Task: estimate the harmonic transition-state theory on RPBE//rev-vdW-DF2 result for the reaction Ru(tmm)(CO)3* → Ru(CH2C(CH)CH2)(CO)3* + H* on Al-terminated RuAl(100) precovered with 3.1 CH3CH(CH2)CH3 per nm² (1.61 nm² cell, tmm: trimethylenemethane) (remark: may be too fast, as any rise to the separated fragments isn't counted; the reactant is unbound in this method, so this means little).
Answer: log10 of the rate constant of the forward reaction in s⁻¹ at 200 °C -3.1, log10 of the rate constant of the forward reaction in s⁻¹ at 300 °C -0.4 and log10 of the rate constant of the forward reaction in s⁻¹ at 400 °C 1.5

Task: estimate the harmonic transition-state theory on RPBE//rev-vdW-DF2 result for the surface reaction H2* + Cl* → HCl* + H* on the Al-terminated NiAl(100) surface (remark: only an estimate, as no saddle converged; a reactant or product has no intact minimum).
Answer: log10 of the forward rate constant in site⁻¹ s⁻¹ at 200 °C and unit coverages -5.5, log10 of the forward rate constant in site⁻¹ s⁻¹ at 300 °C and unit coverages -2.9 and log10 of the forward rate constant in site⁻¹ s⁻¹ at 400 °C and unit coverages -1.0

Task: estimate the harmonic transition-state theory on optB88-vdW//rev-vdW-DF2 result for the reaction Rh(EtCp)* → Rh(cyclo[C(CHCH3)CHCHCHCH])* + H* on Rh(100) (remark: the same calculation in rev-vdW-DF2 missed its lab check on barriers).
Answer: log10 of the rate constant of the forward reaction in s⁻¹ at 200 °C 5.4, log10 of the rate constant of the forward reaction in s⁻¹ at 300 °C 6.7 and log10 of the rate constant of the forward reaction in s⁻¹ at 400 °C 7.7

Q: What does harmonic transition-state theory on RPBE//rev-vdW-DF2 give for the reaction SiHI* → SiI* + H* on Si/Ti-terminated C54-TiSi2(131) (axes a < b < c)?
A: The log10 of the rate constant of the forward reaction in s⁻¹ at 200 °C is 9.8, the log10 of the rate constant of the forward reaction in s⁻¹ at 300 °C is 10.4, the log10 of the rate constant of the forward reaction in s⁻¹ at 400 °C is 10.8 and the base-10 logarithm of the per-site reverse rate constant in s⁻¹ at 300 °C and unit coverages is 9.9.

Q: What does harmonic transition-state theory on optB88-vdW//rev-vdW-DF2 give for the reaction Mo(CH2CHCHCH2)2* → Mo(CH2CHCHCH2)* + CH2CHCHCH2* on Mo(110) (remark: the same calculation in rev-vdW-DF2 missed its lab check on barriers; the barrier may be too low, as DFT didn't follow the whole path; the barrier may be far too high, as the path may not begin at the reactant's lowest pose)?
A: The log10 of the rate constant of the forward reaction in s⁻¹ at 200 °C is 4.8, the log10 of the rate constant of the forward reaction in s⁻¹ at 300 °C is 6.2, the log10 of the rate constant of the forward reaction in s⁻¹ at 400 °C is 7.2 and the base-10 logarithm of the per-site reverse rate constant in s⁻¹ at 300 °C and unit coverages is 5.7.

Task: estimate the harmonic transition-state theory on optB88-vdW//rev-vdW-DF2 result for TaBr5* → TaBr4* + Br* on the Al-terminated Al3Ta(110) surface with 5.0 C2H5/nm² preadsorbed (lateral cell area: 1.4 nm²) (remark: the same calculation in rev-vdW-DF2 missed its lab check on clean surfaces' barriers; the layer rearranges into a higher form than its reference, and a lower one may exist; may be too fast, as any rise to the separated fragments isn't counted).
Answer: log10 of the rate constant of the forward reaction in s⁻¹ at 200 °C 5.7, log10 of the rate constant of the forward reaction in s⁻¹ at 300 °C 7.0, log10 of the rate constant of the forward reaction in s⁻¹ at 400 °C 7.9 and log10(reaction probability per collision from the gas) at 300 °C, site blocking by the layer ignored -4.6

Task: estimate the harmonic transition-state theory on r2SCAN+rVV10//rev-vdW-DF2 result for HCOOH* → CHOH* + O* on Ru(0001) at a TMM precoverage of 2.9 nm⁻² (1.02 nm² cell, tmm: trimethylenemethane) (remark: the same calculation in rev-vdW-DF2 missed its lab check on clean surfaces' barriers; the barrier may be too high, as the path starts above the reactants' lowest state).
Answer: log10 of the rate constant of the forward reaction in s⁻¹ at 200 °C -0.2, log10 of the rate constant of the forward reaction in s⁻¹ at 300 °C 2.2, log10 of the rate constant of the forward reaction in s⁻¹ at 400 °C 3.9 and log10(reaction probability per collision from the gas) at 300 °C, site blocking by the layer ignored -8.1

Task: estimate the harmonic transition-state theory on RPBE//rev-vdW-DF2 result for loss of one H atom from adsorbed C2H4 to the surface, forming CH2CH* and H*, on Al-terminated Ni2Al3(10-11).
Answer: log10 of the rate constant of the forward reaction in s⁻¹ at 200 °C -0.7, log10 of the rate constant of the forward reaction in s⁻¹ at 300 °C 1.7, log10 of the rate constant of the forward reaction in s⁻¹ at 400 °C 3.4, base-10 logarithm of the per-site reverse rate constant in s⁻¹ at 300 °C and unit coverages 5.7 and base-10 logarithm of the reactive sticking coefficient at 300 °C -5.0

Q: What does harmonic transition-state theory on rev-vdW-DF2 give for HCOOH* → HCOO* + H* on Ir(111) precovered with 3.9 CO/nm² (lateral cell area: 1.03 nm²) (remark: this method missed its lab check on clean surfaces' barriers)?
A: The log10 of the rate constant of the forward reaction in s⁻¹ at 200 °C is 9.6, the log10 of the rate constant of the forward reaction in s⁻¹ at 300 °C is 10.2, the log10 of the rate constant of the forward reaction in s⁻¹ at 400 °C is 10.6 and the base-10 logarithm of the per-site reverse rate constant in s⁻¹ at 300 °C and unit coverages is 6.3.

Task: estimate the harmonic transition-state theory on rev-vdW-DF2 result for the reaction ZrCp2Cl2* + AlCl3* → ZrCp2Cl* + AlCl4* on Al-terminated D023-ZrAl3(110) (remark: this method missed its lab check on barriers; a lower minimum lies just before the saddle; only an estimate, as no saddle converged; further bonds break past the saddle).
Answer: log10 of the forward rate constant in site⁻¹ s⁻¹ at 200 °C and unit coverages 7.6, log10 of the forward rate constant in site⁻¹ s⁻¹ at 300 °C and unit coverages 8.4 and log10 of the forward rate constant in site⁻¹ s⁻¹ at 400 °C and unit coverages 9.0

Q: What does harmonic transition-state theory on RPBE//rev-vdW-DF2 give for the reaction SiI3N(C(CH3)(NCH3))(CH3)* → SiI2N(C(CH3)(NCH3))(CH3)* + I* on Ni/Si-terminated NiSi(010) (axes b < a < c) (remark: a lower, chelated state may have been missed; may include a sideways shift of the top layer, which this method favours)?
A: The log10 of the rate constant of the forward reaction in s⁻¹ at 200 °C is 7.2, the log10 of the rate constant of the forward reaction in s⁻¹ at 300 °C is 8.2 and the log10 of the rate constant of the forward reaction in s⁻¹ at 400 °C is 8.9.

Q: What does harmonic transition-state theory on rev-vdW-DF2 give for dissociation of adsorbed cyclo[CH(SiCl2)CHCHCHCH] into adsorbed Cp and adsorbed SiCl2 on Mo/Si-terminated tetragonal MoSi2(110) (remark: this method missed its lab check on barriers)?
A: The log10 of the rate constant of the forward reaction in s⁻¹ at 200 °C is 2.3, the log10 of the rate constant of the forward reaction in s⁻¹ at 300 °C is 4.5, the log10 of the rate constant of the forward reaction in s⁻¹ at 400 °C is 6.1 and the base-10 logarithm of the per-site reverse rate constant in s⁻¹ at 300 °C and unit coverages is 9.0.

Q: What does harmonic transition-state theory on optB88-vdW//rev-vdW-DF2 give for the reaction Co(CO)* → Co* + CO* on Si-terminated CoSi2(111) (remark: the same calculation in rev-vdW-DF2 missed its lab check on barriers; the barrier may be too low, as DFT didn't follow the whole path)?
A: The log10 of the rate constant of the forward reaction in s⁻¹ at 200 °C is -4.2, the log10 of the rate constant of the forward reaction in s⁻¹ at 300 °C is -1.3, the log10 of the rate constant of the forward reaction in s⁻¹ at 400 °C is 0.7 and the base-10 logarithm of the per-site reverse rate constant in s⁻¹ at 300 °C and unit coverages is 3.8.

Task: estimate the harmonic transition-state theory on optB88-vdW//rev-vdW-DF2 result for the reaction Al(CH3)2(Cp)* → Al(CH3)(Cp)* + CH3* on Al/Cu-terminated θ-CuAl2(101) (remark: the same calculation in rev-vdW-DF2 missed its lab check on barriers).
Answer: log10 of the rate constant of the forward reaction in s⁻¹ at 200 °C 9.8, log10 of the rate constant of the forward reaction in s⁻¹ at 300 °C 10.3, log10 of the rate constant of the forward reaction in s⁻¹ at 400 °C 10.6, base-10 logarithm of the per-site reverse rate constant in s⁻¹ at 300 °C and unit coverages 9.5 and base-10 logarithm of the reactive sticking coefficient at 300 °C 0.0

Task: estimate the harmonic transition-state theory on r2SCAN+rVV10//rev-vdW-DF2 result for the reaction HF* + O* → OH* + F* on Al/Cu-terminated η2-CuAl(001) (axes b < c < a) (remark: the same calculation in rev-vdW-DF2 missed its lab check on barriers).
Answer: log10 of the forward rate constant in site⁻¹ s⁻¹ at 200 °C and unit coverages 12.1, log10 of the forward rate constant in site⁻¹ s⁻¹ at 300 °C and unit coverages 12.3, log10 of the forward rate constant in site⁻¹ s⁻¹ at 400 °C and unit coverages 12.4 and base-10 logarithm of the per-site reverse rate constant in s⁻¹ at 300 °C and unit coverages -2.7

Task: estimate the harmonic transition-state theory on rev-vdW-DF2 result for the HfF* → Hf* + F* step on the (100) surface of HfN with mixed Hf/N termination (remark: this method missed its lab check on barriers).
Answer: log10 of the rate constant of the forward reaction in s⁻¹ at 200 °C -1.3, log10 of the rate constant of the forward reaction in s⁻¹ at 300 °C 1.0, log10 of the rate constant of the forward reaction in s⁻¹ at 400 °C 2.6 and base-10 logarithm of the per-site reverse rate constant in s⁻¹ at 300 °C and unit coverages 6.6